Simulation summary

crystal  symmetry  system  functional  remark  result
an extra N atom in amorphous MoN  -  in one cell, at the most stable site, with nearby atoms Mo 1.99, Mo 2.12, Mo 2.18, Mo 2.21, Mo 2.26 Å away, without zero-point energy  r2SCAN  not checked against measurements; a learned potential made the glass  solution energy at the most stable site (per atom, from N2 gas) -0.96 eV
hydroxylated wurtzite ZnO(0001), with 5.6 bridging OH per nm²  -  surface Zn atom (bonded to 3 O, and to O of the adsorbate; 1.2 Å below the adsorbate-free surface's top heavy atom) beside reacted EtOH (split into C2H5O (on Zn) and H (on O)), coverage 0.92 per nm²  HSE06 ΔSCF on r²SCAN+rVV10 geometries  the slab has an unscreened polarization field; the slab's own field lowers the top's lines by roughly 0.2 eV against the substrate's; other products may be lower  core-level Zn 2p3/2 binding-energy shift (relative to the substrate's own line) 0.15 eV
β′-AgZn  Pm-3m, No. 221  -  r²SCAN with spin–orbit coupling + Boltzmann transport  the same calculation in r2SCAN missed its lab check  phonon-limited resistivity at 295 K 5.45 μΩ cm; phonon-limited resistivity at 373 K 6.94 μΩ cm; phonon-limited resistivity at 673 K 12.6 μΩ cm
HF-treated MoO<sub>3</sub>(010) (alpha phase, bare before treatment, 10.8 molecules adsorbed per nm²)  -  reaction HF(g) → HF(surface, split or whole), 1.29 nm² supercell  HSE06//r²SCAN+rVV10  not checked against measurements; a rebuilt layer, which a real surface needn't reach; the slab may be too thin  mean reaction energy (from zero up to this coverage) -0.35 eV; mean reaction energy (from 7.0 per nm² up to this coverage) -0.27 eV
SiI<sub>3</sub>OH on the Si-terminated (110) surface of Mo<sub>5</sub>Si<sub>3</sub>  -  -  optB88-vdW//rev-vdW-DF2  the same calculation in rev-vdW-DF2 missed its lab check on binding energies  harmonic free energy of adsorption at 10 Pa (200 °C) 0.36 eV; harmonic free energy of adsorption at 10 Pa (300 °C) 0.65 eV; harmonic free energy of adsorption at 10 Pa (400 °C) 0.93 eV
Si_2O≡Si dangling bond near the interface in Si(001)/SiO<sub>2</sub>/HfO<sub>2</sub>  -  0.5 Å into the Si from interface 4, the lower (001) face of Si against SiO2, total charge 0, reaction: Si-H + H2S → Si-SH + H2  r²SCAN + transition-state theory with a kT/h prefactor  one path at one site in one model; the products have a lower arrangement; not checked against measurements  log10 of the zero-point-corrected reverse rate per second (at 125 °C) 0.4; log10 of the zero-point-corrected reverse rate per second (at 400 °C) 5.7
4H-SiC(0001), with one H on each top Si atom, after adsorbing 3.1 HF per nm²  -  removal of one surface atom as SiF(g), 0.98 nm² supercell  RPBE//r²SCAN+rVV10  not checked against measurements; a rebuilt layer, which a real surface needn't reach; an upper bound; on the hexagonally stacked one of this polytype's two terraces  removal energy (at the easiest site found, with any ligands taken from the surface) 7.66 eV
substrate-free ZrO<sub>2</sub> film 6 cation layers thick, cut parallel to the (001) plane of the tetragonal P42/nmc crystal  -  4 adsorbed H<sub>2</sub>O per face per 26 Å² surface unit cell, indices based on a 3.6 × 3.6 × 5.2 Å unit cell  one-shot HSE06 on r²SCAN+rVV10 orbitals and geometries  not checked against measurements; it may have no barrier to the lower form; some molecules are loosely bound and turn easily; sensitive to the arrangement of H; only metastable  change in ionisation energy from the bare film (from the bulk band edge, mean of both faces) -0.59 eV
monoclinic Ga<sub>2</sub>O<sub>3</sub>  -  Cr interstitial (Cr<sub>i</sub>), growth conditions chosen to minimise the dopant's formation energy, Cr chemical potential -1.09 eV referenced to the element  r²SCAN with HSE06 band edges  a lower state may be missing; an unsure finite-size correction; not checked against measurements  formation energy with Fermi level at valence band top (charge +6) -6.41 eV; formation energy with Fermi level at valence band top (charge +5) -6.48 eV; formation energy with Fermi level at valence band top (charge +4) -7.13 eV; formation energy with Fermi level at valence band top (charge +3) -5.92 eV; formation energy with Fermi level in mid gap 0.37 eV
atomic H adsorbed on β-Si3N4(0001) with 6.0 Si-H and 6.0 NH per nm²  -  adsorbate surface density 0.67 × 10¹⁸ m⁻²  r²SCAN+rVV10  -  net Bader charge on the adsorbate -0.01 e; vacuum level shift on adsorption 0.04 eV; magnitude of the adsorbate's Hirshfeld spin moment 0.76 μB
reaction TaCl5(g) + 3/2 [AlCl3]2(g) + 7 H2(g) → Al3Ta(s) + 14 HCl(g)  -  -  CCSD(T) with measured sublimation enthalpies and rev-vdW-DF2's formation energy of the solid  -  reaction enthalpy at 298 K 13.56 eV
gas-phase dissociative electron attachment e⁻ + Ru(allyl)Br → RuBr⁻ + allyl  -  -  PBE0-D3(BJ)//ωB97X-D3(BJ)  not checked against measurements  thermochemical threshold energy at 0 K 1.69 eV
atomic H on the Si-terminated IrSi(011) surface  -  axes b < a < c, 1.3 H atoms/nm², most stable site  rev-vdW-DF2  -  largest displacement of a host atom 0.18 Å; strain energy of the host lattice 0.16 eV
calcium–molybdenum neutral-atom pair in isolation  -  head-on impact, CM-frame energies, lowest electronic state obtained  scalar-relativistic PBE0  not checked against measurements  distance of closest approach (at 1000 eV) 0.570 Å; distance of closest approach (at 3000 eV) 0.3906 Å
β-ZrF4(100)  -  ligand transfer F* + Si(CH3)3(NMe2) → NMe2* + SiF(CH3)3, which hands NMe2 to a top Zr atom (originally bonded to 6 F), 1.54 nm² cell  r²SCAN+rVV10  -  N-Zr distance at the transition state (a bond that the reaction forms) 2.14 Å; Si-F distance at the transition state (a bond that the reaction forms) 1.86 Å; Si-N distance at the transition state (a bond that the reaction breaks) 2.40 Å; F-Zr distance at the transition state (a bond that the reaction breaks) 2.12 Å; lower bound on the transition state's imaginary frequency 159 cm-1
rock-salt MgO  -  S substituting for O (S<sub>O</sub>), with 1 × 10²⁰ cm⁻³ of charge-neutral defects  PBEsol (partly with r²SCAN force constants) + T-matrix and Boltzmann transport  the same calculation in r2SCAN missed its lab check  mean phonon-defect scattering rate from the force-constant change alone (2 THz) 0.13 ns⁻¹; mean phonon-defect scattering rate from the force-constant change alone (3 THz) 0.89 ns⁻¹; mean phonon-defect scattering rate from the force-constant change alone (4 THz) 4.0 ns⁻¹; mean phonon-defect scattering rate from the force-constant change alone (6 THz) 56 ns⁻¹; mean phonon-defect scattering rate from the force-constant change alone (8 THz) 180 ns⁻¹; mean phonon-defect scattering rate from the force-constant change alone (12 THz) 190 ns⁻¹
bare TiN(100) surface  -  reaction InMe3 → C3H8In* + H* (by C-H scission, with the H going to the surface's N; InMe3 = trimethylindium), 1.16 nm² slab cell, gas phase at 10 Pa  transition-state theory on r²SCAN+rVV10  this method missed its lab check on sticking probabilities; with estimated vibrations  log10 of the prefactor of the reaction from the adsorbed state in s⁻¹ (250 °C) 13.0; log10 of the rate constant of the reaction from the adsorbed state in s⁻¹ (250 °C) 1.2
gas-phase reaction NiCp2 + H2 → NiCpH + CpH  -  -  PBE0-D3(BJ)  -  magnitude of the transition state's imaginary frequency 990 cm-1; H-H distance in the transition state (breaking bond) 1.176 Å; Ni-C distance in the transition state (breaking bond) 3.169 Å; C-H distance in the transition state (forming bond) 1.295 Å; Ni-H distance in the transition state (forming bond) 1.610 Å
Y adatom on Al/Y-terminated D019 Al3Y(0001)  -  surface reconstruction not considered  r2SCAN  not checked against measurements; may include the magnetism of the slab's underside; uses lower magnetic states in which it wasn't relaxed; this ideal face wouldn't be stable in equilibrium  Vineyard attempt frequency 400 THz; magnitude of the saddle's imaginary frequency 1.8 THz
diamond (C)  -  substitutional Pt dopant (Pt<sub>C</sub>)  r²SCAN with HSE06 band edges  -  zero phonon line (electron capture at charge +1) 2.66 eV; relaxation energy (electron capture at charge +1) 0.30 eV; mean phonon energy (electron capture at charge +1) 84 meV; lower bound on the Huang Rhys factor (electron capture at charge +1) 3.6; classical barrier to nonradiative capture (electron capture at charge +1) 4.62 eV; emission width at 300 K (electron capture at charge +1) 0.39 eV
amorphous indium zinc oxide with an atomic In:Zn ratio of 2:1  -  O atom (of a hydroxyl; neighbours Zn at 2.04 Å (which has 4 O), In at 2.21 Å (6 O), In at 2.27 Å (5 O); H at 0.981 Å; 0.98 Å from the defect) at interstitial H (charge +1; as a hydroxyl; nearest metals Zn at 2.4 Å, Zn at 2.5 Å, In at 2.6 Å, In at 2.7 Å and In at 2.9 Å)  r2SCAN  such values missed their lab check; a learned potential made the glass  quadrupole coupling C_Q of ¹⁷O -5.34 MHz; field-gradient asymmetry η 0.09
amorphous SiO2 with 4.1 OH per nm²  -  surface O atom (bonded to Si, and to Zr of the adsorbate; accepting 2 H bonds from O; 0.4 Å below the adsorbate-free surface's top heavy atom; one of 2 alike) beside reacted Zr(NMe2)4 (turned into C8H26N4Zr (with H2 from the slab, on O)), coverage 0.69 per nm²  r²SCAN+rVV10  one small patch, and a learned potential made the glass; the surface is metastable, as it has a lower form; other products may be lower  bond length O-Si 1.60 Å; bond length O-Zr (to the adsorbate) 2.35 Å; shortest hydrogen-bond length from H to its acceptor (accepted from O) 1.58 Å
GaN(0001) with 75% of the surface Ga atoms terminated by OH and 25% by H<sub>2</sub>O, after replacement of 5.7 OH/nm² with F  -  1.05 nm² supercell  r²SCAN+rVV10  the polar slab has an unscreened field; the starting surface has a lower form  shift of the vacuum level from the unmodified surface (against the potential deep in the slab) 1.05 eV
bare (110) face of tungsten  -  reaction HfCl4 → HfCl3* + Cl* at a full inhibitor layer of hexanethiol (bound by HexSH → C6H13S* + ½ H2; 6.1 per nm²), 1.48 nm² slab cell, gas phase at 10 Pa  transition-state theory on optB88-vdW//r²SCAN+rVV10  not checked against measurements; a higher saddle may lie on the way; from a constrained structure, not a true saddle; the inhibitors move aside, over an unknown barrier; the product can fall back, so it assumes a further step that takes 1 s; the top may be a constrained point on the way into the layer; with estimated vibrations  log10 of the net rate per site in s⁻¹, ignoring competing reactions (150 °C) -32.0; log10 of the net rate per site in s⁻¹, ignoring competing reactions (250 °C) -28.5; log10 of the net rate per site in s⁻¹, ignoring competing reactions (350 °C) -26.2